First-principles data

At the r²SCAN shifted to the HSE06 gap level, MgZn3W4O16 (P2) shows a refractive index at long wavelengths of 2.19, an electronic permittivity of 4.79, a refractive index at 589 nm of 2.25, a birefringence at long wavelengths of 0.127, a birefringence at 589 nm of 0.141 and a Abbe number of 26. At the r²SCAN shifted to the HSE06 gap level, Rb2Np2O7 (rubidium neptunium oxide) (Imma) shows a refractive index at long wavelengths of 1.99, an electronic permittivity of 3.95, a refractive index at 589 nm of 2.05, a birefringence at long wavelengths of 0.036, a birefringence at 589 nm of 0.035 and a Abbe number of 23. According to r²SCAN shifted to the HSE06 gap, Fr3LuF6 (francium lutetium fluoride) (I4/m) has a refractive index at long wavelengths of 1.51, an electronic permittivity of 2.29, a refractive index at 589 nm of 1.52, a birefringence at long wavelengths of 0.000, a birefringence at 589 nm of 0.001 and a Abbe number of 91. At the r²SCAN shifted to the HSE06 gap level, K2Mg[B6O7(OH)6]2·4H2O (P-1) shows a refractive index at long wavelengths of 1.50, an electronic permittivity of 2.26, a refractive index at 589 nm of 1.51, a birefringence at long wavelengths of 0.060, a birefringence at 589 nm of 0.062 and a Abbe number of 92. According to r²SCAN+rVV10 shifted to the HSE06 gap, Rb3Al2As3 (rubidium aluminum arsenide) (P21/m) has a refractive index at long wavelengths of 2.57, an electronic permittivity of 6.63, a refractive index at 589 nm of 2.96, a birefringence at long wavelengths of 0.168, a birefringence at 589 nm of 0.289 and an onset of direct absorption at 1 per μm of 2.23 eV. At the r²SCAN+rVV10 shifted to the HSE06 gap level, Rb2Li3I5 (C2/m) shows a refractive index at long wavelengths of 1.83, an electronic permittivity of 3.36, a refractive index at 589 nm of 1.88, a birefringence at long wavelengths of 0.004, a birefringence at 589 nm of 0.006 and a Abbe number of 27. At the r²SCAN+U shifted to the HSE06 gap level, CaNiP4O12 (C2/c) shows a refractive index at long wavelengths of 1.60, an electronic permittivity of 2.56, a refractive index at 589 nm of 1.61, a birefringence at long wavelengths of 0.019, a birefringence at 589 nm of 0.020 and a Abbe number of 76. At the r²SCAN+rVV10 shifted to the HSE06 gap level, TlSrInCl6 (P-31c) shows a refractive index at long wavelengths of 1.77, an electronic permittivity of 3.13, a refractive index at 589 nm of 1.81, a birefringence at long wavelengths of 0.020, a birefringence at 589 nm of 0.021 and a Abbe number of 29.